First-principles data

Crystal & Symmetry & Theory & Remark & KAgZn$_3$O$_4$–KAgZn$_3$S$_4$ mixing energy (Cm endmembers as reference) [meV/atom] \\
\hline
AgKO$_3$SZn$_3$ & Cm & SOGGA & doubtful: it includes the strain energy of another functional's geometry & 38.41 \\